Simulation summary

Within MACE-MPA-0 (machine-learned potential), MgCd₂Zn₃O₆ (space group P3m1, trigonal) (biaxially strained by +2% in the (0001) plane) is found to have an E_strain of 5.061 meV/atom and a mean biaxial stress (tension positive) of 2.874 GPa.
Within TPSS, Ga2Al2Sb3P (space group P3m1) (-1.5% biaxial strain in the (0001) plane) (remark: doubtful: it includes the strain energy of another functional's geometry) is found to have an E_strain of 9.686 meV/atom.
Within GGA-PBEsol, a sheet of tungsten ditelluride (WTe₂) (+0.8% in-plane uniaxial strain perpendicular to the shortest lattice vector) is found to have an E_strain of 0.595 meV/atom and a uniaxial stress as force per unit width (positive for tension) of 0.754 N/m.
2H delafossite copper indium oxide (biaxially strained by -3.6% in the (0001) plane) was studied in r2SCAN+rVV10, where its E_strain equals 24.07 meV/atom and its mean biaxial stress (tension positive) equals -8.310 GPa.
ferroelectric lithium niobate (biaxially strained by -1% in the (101̄0) plane) was studied in PET-OMat-S (machine-learned potential), where its E_strain equals 1.521 meV/atom and its mean biaxial stress (tension positive) equals -2.233 GPa.
Within DFT-LDA, ScGaN₂ (space group P3m1, trigonal) (biaxially strained by +3% in the (112̄0) plane) is found to have an E_strain of 17.93 meV/atom and a mean biaxial stress (tension positive) of 7.772 GPa.
C16 Zr₂Ni (-4.5% uniaxial deformation along [100], cell otherwise fixed) was studied in EAM (force field), where its E_strain equals 18.99 meV/atom and its longitudinal stress in uniaxial tension (+) or compression (−) equals -8.138 GPa.
Within GGA-PBEsol, LiNO3 (space group R-3c) (+1% uniaxial strain along [11-20], other dimensions held) is found to have an E_strain of 0.046 meV/atom and a longitudinal stress in uniaxial tension (+) or compression (−) of 0.995 GPa.
corundum-type gallium oxide (biaxially strained by -1.6% in the (0001) plane) was studied in GFN1-xTB (tight binding), where its E_strain equals 5.130 meV/atom and its mean biaxial stress (tension positive) equals -5.025 GPa.
SrPb₃ (space group Pm3̄m, cubic) (biaxially strained by +2% in the (111) plane) was studied in PET-OMAD-S (machine-learned potential), where its E_strain equals 5.098 meV/atom and its mean biaxial stress (tension positive) equals 1.277 GPa.
Within DFT-LDA, Cs2SnI6 (space group Fm-3m) (-1% uniaxial strain along [001]) is found to have an E_strain of 0.106 meV/atom and a longitudinal stress in uniaxial tension (+) or compression (−) of -0.101 GPa.
MgZnCd₂O₄ (space group Cmc2₁, orthorhombic) (biaxially strained by -1.2% in the (010) plane) was studied in r2SCAN meta-GGA, where its E_strain equals 1.575 meV/atom and its mean biaxial stress (tension positive) equals -1.453 GPa.